DFT results

Within PW91, GaAlS3(010) surface in #9 (d_slab = 9.6 Å) is found to have a calculated band gap of 2.0 eV.